Calculated properties

DFT (r2SCAN) gives vanadium substituting for Ta (site 2 of 4) in trigonal Ta$_{4}$WC$_{2}$N$_{3}$ (space group P3m1) (on 1 of 16 sublattice sites) an a of 2.945 Å, a lattice parameter c of 14.32 Å, an average of the 6 shortest interatomic distances from the doping site of 2.205 Å and a change in average atomic volume of -0.868 %.
WC gives a neutral missing O atom (next to 1 Mn, 1 Sb and 1 Sn) in orthorhombic MnSnSb$_{2}$O$_{8}$ (space group Cmmm) (calculated in a cell of 24 atoms) (remark: not the ground state) a density of states within about 0.4 eV of the Fermi energy of 0.173 states/eV per atom, a spin polarization near the Fermi level of 54.04 %, a net spin magnetisation per cell of 9.334 Bohr magnetons and a largest local magnetic moment (spin contribution) of 4.379 Bohr magnetons.
rVV10 predicts that a two-dimensional (2D) nanosheet of monoclinic RhTeBr (space group C2/m) (1-layer) has an EA of 4.56 eV.
AM05 predicts that a (110) slab of tetragonal lanthanum zinc silicide (LaZnSi) (space group I4$_{1}$md) (7.5 Å slab) has a computed band gap E$_{g}$ of 0.00 eV.
DFT (r2SCAN) predicts that monoclinic CsTaSBr$_{4}$ (space group C2) (remark: doubtful: it includes the strain energy of another functional's geometry) has an enthalpy of formation of -1.50 eV per atom.
r2SCAN+SOC predicts that Te substituting for P in monoclinic ordered MgSnP$_{0.5}$As$_{1.5}$ (space group C2) (on 1 of 4 sublattice sites) (remark: doubtful: it includes the strain energy of another functional's geometry) has a ΔE$_{sub}$ of 0.70 eV.
DFT (r2SCAN) predicts that a (110) slab of cubic Ti$_{2}$CrCo intermetallic (space group Fm$\bar{3}$m) (8.4 Å slab) (remark: doubtful) has a density of states within about 0.2 eV of the Fermi energy of 0.839 states/eV per atom, a spin polarization near the Fermi level of -25.71 % and a largest local magnetic moment (spin contribution) of 3.501 Bohr magnetons.
HISS predicts that a neutral Hf-on-Ga antisite defect in orthorhombic LaHfAu$_{2}$Ga$_{2}$ intermetallic (space group Amm2) (calculated in a cell of 24 atoms) has a density of states within about 0.4 eV of the Fermi energy of 0.447 states/eV per atom.